First-principles data

compound	case	theory	remark	result
Hf(NMe2)4 adsorbed on GaN(0001), with NH2 on three in four of the top Ga atoms and NH3 on the rest	associative (non-dissociative) adsorption at 0.95 nm⁻²	r2SCAN+rVV10	the slab has an unscreened polarization field	minimum non-bonding H···H separation, adsorbate to surface 2.06 Å; largest change in Hf-N bond length on adsorption 0.026 Å
dissociative electron attachment to gas-phase SiCl₂(NH₂)₂ yielding Cl⁻ and SiCl(NH₂)₂	-	PBE0-D3(BJ)//ωB97X-D3(BJ)	not checked against measurements	minimum energy thermochemically required for the reaction at 0 K 1.31 eV